| compound | space group | system | functional | result |
|---|---|---|---|---|
| Pd3Ag2Sn | P2/m | Pt atom occupying a Pd lattice site (next to 6 Ag, 4 Pd and 2 Sn), 1 in every 12 substituted | r²SCAN+SOC | DOS near E_F (about ±0.4 eV) 0.316 states/eV per atom |
| ZrNbTi6Si8 | P2/m | - | DFT-LDA | DOS near E_F (about ±0.4 eV) 0.623 states/eV per atom |
| Y6As5S | C2/m | Gd substituting for Y (site 2 of 2), 1 in 18 | r2SCAN meta-GGA | DOS near E_F (about ±0.4 eV) 0.168 states/eV per atom; spin polarization near E_F 0.12 %; total magnetic moment per cell 7.053 μB; highest spin moment of any atom 7.056 μB |
| Mg2ScZn | I4/mmm | - | optB88-vdW | DOS near E_F (about ±0.4 eV) 0.536 states/eV per atom |